* V5SeS3 (Cm): MACE-MPA-0 (machine-learned potential) atomic volume 14 Å^3/atom
* BaEu2Cu6Al3 (C2/m): r2SCAN atomic volume 21 Å^3/atom
* TiS2I2 (No. 12): PET-OMat-S+D3(BJ) (machine-learned potential) atomic volume 27 Å^3/atom
* Ti5Hf4Ni9 (No. 157): r2SCAN atomic volume 14 Å^3/atom
* AlGaPSb (No. 8): r2SCAN atomic volume 24 Å^3/atom
* SnBaS3 (No. 62): PET-MAD-S 1.6 (machine-learned potential) atomic volume 25 Å^3/atom
* Ta3Nb4Rh (P4/mmm): PET-OMat-S (machine-learned potential) atomic volume 18 Å^3/atom
* VNb2TaZr2N2 (No. 107): PBEsol atomic volume 14 Å^3/atom